With r²SCAN, we obtain for tetragonal Th₁₀Pt₈Sn₅ (I4/mcm) a mean atomic volume of 25.2 Å³ per atom.